PBEsol+DMFT gives the magnesium ruthenium oxide MgRuO$_{4}$ (Pnc2) ((001) in-plane biaxial strain of -0.8%) a max. long-lived d moment (PM state) of 0.430 μ_B, a largest equal-time local magnetic moment of any d shell of 1.731 μ_B and a ratio of the quasiparticle effective mass to the band mass of 1.302.

PBEsol+DMFT gives Heusler Co2MnGa (Fm-3m) a max. long-lived d moment (PM state) of 3.294 μ_B and a largest equal-time local magnetic moment of any d shell of 3.505 μ_B.

PBEsol+DMFT predicts that Cr3Si-type V$_{3}$As has a max. long-lived d moment (PM state) of 0.138 μ_B, a largest equal-time local magnetic moment of any d shell of 1.856 μ_B and a ratio of the quasiparticle effective mass to the band mass of 1.257.

PBEsol+DMFT gives the calcium niobium oxide CaNbO$_{3}$ (I4/mcm) a max. long-lived d moment (PM state) of 0.220 μ_B, a largest equal-time local magnetic moment of any d shell of 1.495 μ_B and a ratio of the quasiparticle effective mass to the band mass of 1.273.

PBEsol+DMFT gives MgCuSe2 (Cm) a max. long-lived d moment (PM state) of 0.012 μ_B, a largest equal-time local magnetic moment of any d shell of 0.319 μ_B and a ratio of the quasiparticle effective mass to the band mass of 1.002.

PBEsol+DMFT predicts that the ruthenium nickel rhodium phosphide Ru$_{4}$NiRh$_{3}$P$_{4}$ (P$\bar{4}$3m) has a max. long-lived d moment (PM state) of 0.167 μ_B, a largest equal-time local magnetic moment of any d shell of 1.484 μ_B and a ratio of the quasiparticle effective mass to the band mass of 1.173.

PBEsol+DMFT gives BaVNiP2 (I-4m2) a max. long-lived d moment (PM state) of 0.814 μ_B, a largest equal-time local magnetic moment of any d shell of 2.014 μ_B and a ratio of the quasiparticle effective mass to the band mass of 1.764.

PBEsol+DMFT predicts that H1 Nb1 Se2 (R3m) has a max. long-lived d moment (PM state) of 0.046 μ_B and a largest equal-time local magnetic moment of any d shell of 1.663 μ_B.

PBEsol+DMFT predicts that NiPtAl$_{2}$ intermetallic (P4/mmm) has a max. long-lived d moment (PM state) of 0.062 μ_B, a largest equal-time local magnetic moment of any d shell of 0.948 μ_B and a ratio of the quasiparticle effective mass to the band mass of 1.130.

PBEsol+DMFT gives Nb2WB6 (R-3m) a max. long-lived d moment (PM state) of 0.070 μ_B, a largest equal-time local magnetic moment of any d shell of 1.678 μ_B and a ratio of the quasiparticle effective mass to the band mass of 1.040.

PBEsol+DMFT predicts that the lanthanum ruthenium phosphide LaRu$_{2}$P$_{2}$ (Fmmm) has a max. long-lived d moment (PM state) of 0.047 μ_B, a largest equal-time local magnetic moment of any d shell of 1.446 μ_B and a ratio of the quasiparticle effective mass to the band mass of 1.057.

PBEsol+DMFT predicts that Ti2PtSi2 (Immm) has a max. long-lived d moment (PM state) of 0.151 μ_B, a largest equal-time local magnetic moment of any d shell of 1.646 μ_B and a ratio of the quasiparticle effective mass to the band mass of 1.154.

PBEsol+DMFT predicts that C5 Nb1 Si4 (P3m1) has a max. long-lived d moment (PM state) of 0.204 μ_B, a largest equal-time local magnetic moment of any d shell of 1.638 μ_B and a ratio of the quasiparticle effective mass to the band mass of 1.092.

PBEsol+DMFT gives the scandium titanium tin nitride ScTiSnN (P$\bar{3}$m1) a max. long-lived d moment (PM state) of 0.141 μ_B, a largest equal-time local magnetic moment of any d shell of 1.574 μ_B and a ratio of the quasiparticle effective mass to the band mass of 1.127.

PBEsol+DMFT gives the chromium cadmium aluminum fluoride CrCdAlF$_{6}$ (P312) (in the unit cell of CrCdInF$_{6}$) a max. long-lived d moment (PM state) of 2.933 μ_B and a largest equal-time local magnetic moment of any d shell of 3.015 μ_B.

PBEsol+DMFT predicts that YMn2Ga2C (P4/mmm) has a max. long-lived d moment (PM state) of 1.335 μ_B, a largest equal-time local magnetic moment of any d shell of 2.349 μ_B and a ratio of the quasiparticle effective mass to the band mass of 2.800.